Calculated properties

HSE06 hybrid DFT run on beta-Si3N4, phosphorus–titanium defect pair (P_Si–Ti_Si), charge -2, spin 1/2, about C1 symmetry, nucleus: Si with 4 N at 1.67 to 1.77 Å, 2.96 Å from the atom with the most spin (remark: the isotropic part lacks core polarization) finished: ²⁹Si isotropic hyperfine coupling constant = -21.4 MHz, anisotropic part b of the silicon-29 hyperfine interaction (where A∥ = a + 2b) = -0.88 MHz
PBEsol on HSE06 geometries run on 4H-SiC (P6_3mc), interstitial gold (Au_i), 4H polytype, charge +2, spin 1/2, about Cs symmetry, nucleus: Si with 4 C at 1.83 to 1.90 Å, 1.83 Å from the atom with the most spin (remark: the isotropic part lacks core polarization) finished: ²⁹Si isotropic hyperfine coupling constant = 13.5 MHz, anisotropic part b of the silicon-29 hyperfine interaction (where A∥ = a + 2b) = -0.15 MHz
DD-PBE0 on HSE06 geometries run on Si-I, gold–germanium defect pair (Au_Si–Ge_Si), charge 0, spin 3/2, about C3v symmetry, nucleus: Si with 4 Si at 2.35 to 2.36 Å, 5.91 Å from the atom with the most spin, mean of 3 alike (remark: the ground state is unsure; the isotropic part lacks core polarization) finished: ²⁹Si isotropic hyperfine coupling constant = -7.19 MHz, anisotropic part b of the silicon-29 hyperfine interaction (where A∥ = a + 2b) = -1.54 MHz
r2SCAN on HSE06 geometries run on tetragonal HfSiO4 (I4_1/amd), silicon–hydrogen defect pair (Si_Hf–H_i), charge +2, spin 1/2, about C1 symmetry, nucleus: Si with 4 O at 1.58 to 1.67 Å, 1.67 Å from the atom with the most spin (remark: the isotropic part lacks core polarization) finished: ²⁹Si isotropic hyperfine coupling constant = 27.4 MHz, anisotropic part b of the silicon-29 hyperfine interaction (where A∥ = a + 2b) = -0.47 MHz